Simulation summary

crystal	space group	method	magnetization M [μ_B/atom]
WOs4Mn3Ba8O24	Pm-3m	r²SCAN+U	0.22